First-principles data

Calculations on PdPtAg10 (space group C2/m, No. 12) with WC (remark: doubtful: it includes the strain energy of another functional's geometry) yield a ΔH_mix relative to PdAg5 (Cmmm) and PtAg5 (Cmmm) of -1.865 meV/atom.